## BHF* → BH* + F* on Mo(111)
rev-vdW-DF2 results
dTS(B-F), breaking bond: 1.95 Å
TS imaginary mode frequency with a frozen slab (absolute value): 285 cm-1
q_ads(TS), net Bader charge: -1.11 e
change in forward activation energy on including zero-point energy: -0.04 eV

## BF2* → BF* + F* on W(110)
rev-vdW-DF2 results
dTS(B-F), breaking bond: 1.83 Å
TS imaginary mode frequency with a frozen slab (absolute value): 257 cm-1
q_ads(TS), net Bader charge: -0.87 e
change in forward activation energy on including zero-point energy: -0.05 eV